Calculated properties

According to r2SCAN ΔSCF on r2SCAN+rVV10 geometries, a Hf atom (in a molecule with no bond to the surface; bonded to 4 I) of intact adsorbed HfI4 on H_fcc/Ru(0001) at θ_H = 1 (coverage 0.99 per nm²) (remark: not checked against measurements; a charge-transfer final state, so the main line may lie higher; less sure for a transition metal in a compound) has a core-level Hf 4f7/2 binding-energy shift (relative to Hf bonded to 4 I in gaseous HfI4, after adding the adsorbate-free surface's work function) of -1.71 eV and a final-state (screening) part of the Hf 4f7/2 shift (relative to Hf bonded to 4 I in gaseous HfI4, after adding the adsorbate-free surface's work function) of -1.80 eV.
At the RPBE ΔSCF on r2SCAN+rVV10 geometries level, a Hf atom (bonded to 10 C and 2 Cl) of intact adsorbed HfCp2Cl2 on bare (100) face of TiN (coverage 0.86 per nm²) (remark: not checked against measurements; a charge-transfer final state, so the main line may lie higher; less sure for a transition metal in a compound) shows a core-level Hf 4f7/2 binding-energy shift (relative to Hf bonded to 2 Cl and 10 C in gaseous HfCp2Cl2, after adding the adsorbate-free surface's work function) of -3.64 eV.
According to r2SCAN ΔSCF on r2SCAN+rVV10 geometries, a Hf atom (bonded to O and 11 C, and to O of the surface) of intact adsorbed Hf(MeCp)2Me(OMe) on hydroxylated monoclinic ZrO₂(1̄11) surface (4.5 bridging OH/nm²) (coverage 0.75 per nm²) (remark: not checked against measurements; less sure for a transition metal in a compound) has a core-level Hf 4f7/2 binding-energy shift (relative to Hf bonded to O and 11 C in gaseous Hf(MeCp)2Me(OMe)) of -0.02 eV, an initial-state part of the Hf 4f7/2 shift (relative to Hf bonded to O and 11 C in gaseous Hf(MeCp)2Me(OMe)) of 1.05 eV and a final-state (screening) part of the Hf 4f7/2 shift (relative to Hf bonded to O and 11 C in gaseous Hf(MeCp)2Me(OMe)) of -1.07 eV.
According to r2SCAN ΔSCF on r2SCAN+rVV10 geometries, a surface Hf atom (bonded to 6 O, and to N of the adsorbate; 3.1 Å below the adsorbate-free surface's top heavy atom) beside the adsorbed product of the step O-H* + O-Hf(NMe2)3* → (O)2Hf(NMe2)2* + HNMe2 (earlier: Hf(NMe2)4 binds at O-H and loses NMe2 as HNMe2) on amorphous HfO₂ with 6.7 OH groups/nm² (coverage 0.84 per nm²) (remark: its lab check passed, but had no case like this; one small patch, and a learned potential made the glass; the product may have lower forms; less sure for a transition metal in a compound) has a core-level Hf 4f7/2 binding-energy shift (relative to the substrate's own line) of 0.13 eV, an initial-state part of the Hf 4f7/2 shift (relative to the substrate's own line) of 0.12 eV and a final-state (screening) part of the Hf 4f7/2 shift (relative to the substrate's own line) of 0.01 eV.
At the r2SCAN ΔSCF on r2SCAN+rVV10 geometries level, a Hf atom (bonded to 4 N, and to 2 Pt of the surface) of intact adsorbed Hf(NMe2)4 on adsorbate-free Pt (111) facet (coverage 0.94 per nm²) (remark: not checked against measurements; less sure for a transition metal in a compound) shows a core-level Hf 4f7/2 binding-energy shift (relative to Hf bonded to 4 N in gaseous Hf(NMe2)4, after adding the adsorbate-free surface's work function) of 0.77 eV, an initial-state part of the Hf 4f7/2 shift (relative to Hf bonded to 4 N in gaseous Hf(NMe2)4, after adding the adsorbate-free surface's work function) of 2.72 eV and a final-state (screening) part of the Hf 4f7/2 shift (relative to Hf bonded to 4 N in gaseous Hf(NMe2)4, after adding the adsorbate-free surface's work function) of -1.95 eV.
According to r2SCAN ΔSCF on r2SCAN+rVV10 geometries, a Hf atom (bonded to 10 C and 2 Cl, and to O of the surface) of intact adsorbed HfCp2Cl2 on dehydrated amorphous SiO₂ with strained, exposed Si sites and 1.4 free OH/nm² (coverage 0.69 per nm²) (remark: not checked against measurements; one small patch, and a learned potential made the glass; the surface is metastable, as it has a lower form; less sure for a transition metal in a compound) has a core-level Hf 4f7/2 binding-energy shift (relative to Hf bonded to 2 Cl and 10 C in gaseous HfCp2Cl2) of 0.87 eV, an initial-state part of the Hf 4f7/2 shift (relative to Hf bonded to 2 Cl and 10 C in gaseous HfCp2Cl2) of 1.59 eV and a final-state (screening) part of the Hf 4f7/2 shift (relative to Hf bonded to 2 Cl and 10 C in gaseous HfCp2Cl2) of -0.72 eV.
At the RPBE ΔSCF on r2SCAN+rVV10 geometries level, a Hf atom (bonded to 4 N) of intact adsorbed Hf(NEtMe)4 on adsorbate-free W (110) facet (coverage 0.67 per nm²) (remark: not checked against measurements; less sure for a transition metal in a compound) shows a core-level Hf 4f7/2 binding-energy shift (relative to Hf bonded to 4 N in gaseous Hf(NEtMe)4, after adding the adsorbate-free surface's work function) of -0.18 eV.